Computed values

compound & space group & case & method & average outward breathing displacement of the defect's nearest neighbours [Å] & maximum change in position of a host atom [Å] \\
\hline
ZrRuPdGa & I-4m2 & neutral Ru vacancy, 32-atom cell & r2SCAN & 0.006 & 0.071 \\
BaPt4In & F-43m & neutral barium monovacancy (V_Ba), 24-atom cell & r2SCAN & -0.247 & 0.900 \\
Ta3MoC2 & P3m1 & neutral Mo-on-Ta antisite (site 1 of 3), 24-atom cell & r2SCAN & 0.003 & 0.016 \\
SrCuGaN & P4/nmm & neutral antisite nitrogen on the gallium sublattice (N_Ga), 32-atom cell & r2SCAN & 0.181 & 0.181 \\